Computed values

monoclinic HfO2 in P21/c, Lu on Hf's site, charge +1, spin 1, about C1 symmetry, nucleus: Lu with 7 O at 2.15 to 2.35 Å, part of the defect, 2.35 Å from the atom with the most spin by PBEsol on HSE06 geometries (remark: a lower, rearranged state exists; the isotropic part lacks core polarization) → isotropic ¹⁷⁵Lu hyperfine coupling a -15.1 MHz, axial ¹⁷⁵Lu hyperfine coupling b (A∥ = a + 2b) 4.45 MHz